## near-interface H interstitial in Al2O3/Si(001), 0.2 Å into the Si from interface 2, the lower (001) face of Si against Al2O3, bonded to 1 O at charge +1, bonded to 1 Si at charge -1
hybrid DFT (HSE06) results
remark: one site in one model; its depth differs with its charge
net spin magnetic moment in charge state +1: 0.00 Bohr magnetons
shortest bond distance from the H atom, to a neighbouring O, charge state +1: 0.978 Å
IAO charge of the H atom, charge state +1: 0.37 e

## interstitial H near the interface of Si3N4 on Si(001), 7.2 Å into the Si from interface 1, bonded to 2 Si at charge +1, bonded to 1 Si at charge -1
hybrid DFT (HSE06) results
remark: one site in one model
net spin magnetic moment in charge state +1: 0.00 Bohr magnetons
shortest bond distance from the H atom, to a neighbouring Si, charge state +1: 1.6 Å
IAO charge of the H atom, charge state +1: -0.12 e

## a Si vacancy near the interface of SiO2 on Si(001) (model 3), 8.8 Å into the Si from interface 2, at a site bonded to 4 Si
hybrid DFT (HSE06) results
remark: one site in one model
net spin magnetic moment in charge state +2: 0.00 Bohr magnetons
d(Si–Si), shortest across the vacancy in the +2 charge state: 3.10 Å

## three-coordinate N bonded to three Si atoms in place of a dangling-bond C near the boundary between SiO2 and the ±(0001) faces of 4H-SiC, 1.0 Å into the 4H-SiC from interface 2, the C face, (000-1), of 4H-SiC against SiO2
hybrid DFT (HSE06) results
remark: one site in one model
net spin magnetic moment in charge state 0: 0.00 Bohr magnetons
shortest bond distance from the N atom, to a neighbouring Si, charge state 0: 1.77 Å
IAO charge of the N atom, charge state 0: -1.04 e

## N-vacancy defect near the interface between Al2O3 and GaN(0001), 4.1 Å into the GaN from interface 1, the Ga face, (0001), of GaN against Al2O3, at a site bonded to 4 Ga
hybrid DFT (HSE06) results
remark: one site in one model
net spin magnetic moment in charge state +3: 0.00 Bohr magnetons
d(Ga–Ga), shortest across the vacancy in the +3 charge state: 3.92 Å

## N3≡Ga• dangling bond near the Si3N4/GaN polar-face interfaces, 0.6 Å into the GaN from interface 1, the Ga face, (0001), of GaN against Si3N4
hybrid DFT (HSE06) results
remark: one site in one model
net spin magnetic moment in charge state 0: 1 Bohr magnetons
shortest bond distance from the Ga atom, to a neighbouring N, charge state 0: 1.962 Å
IAO charge of the Ga atom, charge state 0: 0.57 e
Hirshfeld spin population of the most spin-polarized atom, Ga, charge state 0: 0.46 Bohr magnetons

## Sn_Mo-V_S defect pair in a free-standing 2H-MoS2 monolayer
hybrid DFT (HSE06) results
remark: the spin is unsure; may be a broken-symmetry spin state; such sites, shapes and spins missed their lab check
M_tot (spin only, q = 0): 0.0 Bohr magnetons

## an O vacancy with added S near the interface of amorphous SiO2 on amorphous InGaZnO4 (model 2), 1.2 Å into the amorphous InGaZnO4 from interface 1
hybrid DFT (HSE06) results
remark: one site in one model
net spin magnetic moment in charge state +1: 1 Bohr magnetons
shortest bond distance from the S atom, to a neighbouring Zn, charge state +1: 2.233 Å
IAO charge of the S atom, charge state +1: -0.51 e
Hirshfeld spin population of the most spin-polarized atom, S, charge state +1: 0.55 Bohr magnetons